Computed values

crystal  system  functional  remark  log10 of the equilibrium fractional coverage by the intact molecule, ignoring reactions (250 °C)
model SiOCH: methylated a-SiO<sub>2</sub>, 2.8 Si-CH<sub>3</sub> nm⁻², 1.4 OH nm⁻²  bis(ethylcyclopentadienyl)ruthenium adsorbed on a full inhibitor layer of hexamethyldisilazane (bound by SiMe3(NHSiMe3) + H* → SiC3H9* + SiC3H11N; 0.7 per nm²), supercell area 1.45 nm², p<sub>gas</sub> = 10 Pa  transition-state theory on rev-vdW-DF2//r²SCAN+rVV10  not checked against measurements; one patch of a glass that a learned potential made; the slab may have a lower form; with estimated vibrations  -9.0